DFT results

[DFT (LDA)] Ni2GeSi (Pmm2), (110) surface, 9.0 Å film: density of states within about 0.2 eV of the Fermi level = 0.290 states/eV per atom
[DFT-PBE] Al2 Ba3 Si2 (010) surface (Immm), 10.0 Å film: density of states within about 0.2 eV of the Fermi level = 0.591 states/eV per atom
[DFT-PBEsol] MnNbAs2 (P-3m1), (11-20) surface, 3.4 Å film: density of states within about 0.2 eV of the Fermi level = 0.519 states/eV per atom, spin polarisation near the Fermi level = -26.75 %, largest spin moment on one atom = 3.291 μB
[vdW-DF-C09] Co1 P1 Re1 (010) surface (Pnma), 5.7 Å film: density of states within about 0.2 eV of the Fermi level = 1.148 states/eV per atom
[DFT (r2SCAN)] Ac1 H2 (111) surface (Fm-3m), 16.9 Å film: density of states within about 0.2 eV of the Fermi level = 0.228 states/eV per atom
[DFT-PBEsol] Ta1 W6 (010) surface (Fmmm), 6.7 Å film: density of states within about 0.2 eV of the Fermi level = 0.857 states/eV per atom
[WC] Au1 Cu1 Sn1 (I4/mmm): density of states within about 0.2 eV of the Fermi level = 0.310 states/eV per atom
[DFT (LDA)] CoFe (P21/m): density of states within about 0.2 eV of the Fermi level = 1.098 states/eV per atom, mean Fermi velocity = 2.833 10⁵ m/s, spin polarisation near the Fermi level = -57.51 %, largest spin moment on one atom = 2.461 μB [measured: Fe0.5Co0.5 (alloy): ordered moment 2.9 μB (for Fe, neutron diffraction)]
[DFT-PBEsol] fcc Ti (111) surface, 19.0 Å film: density of states within about 0.2 eV of the Fermi level = 1.828 states/eV per atom
[rev-vdW-DF2] Pt1 Te1 (R-3m): density of states within about 0.2 eV of the Fermi level = 0.480 states/eV per atom, mean Fermi velocity = 7.921 10⁵ m/s
[rev-vdW-DF2] As2 I2 Mo1 Ta1 (Cm), ultrathin sheet, 1 layer (remark: doubtful): density of states within about 0.2 eV of the Fermi level = 0.374 states/eV per atom
[DFT (LDA)] Mo1 N2 Zr1 (P-6m2): density of states within about 0.2 eV of the Fermi level = 0.269 states/eV per atom
[DFT-PBE] Cr1 Sb2 (010) surface (Pnnm), 6.9 Å film (remark: not the ground state): density of states within about 0.2 eV of the Fermi level = 0.601 states/eV per atom, spin polarisation near the Fermi level = 53.31 %, largest spin moment on one atom = 3.341 μB
[PBEsol+D3(BJ)] β-tin-type InSb (100) surface (I-4m2), 11.6 Å film: density of states within about 0.2 eV of the Fermi level = 0.403 states/eV per atom
[PBE+D3(BJ)] 4H-NbSe2, ultrathin sheet, 1 layer: density of states within about 0.2 eV of the Fermi level = 0.886 states/eV per atom
[DFT-PBEsol] Sb, (10-11) film, about 11 Å thick, with As for the outermost Sb (remark: doubtful: a label or description may not fit the structure that was computed): density of states within about 0.2 eV of the Fermi level = 0.320 states/eV per atom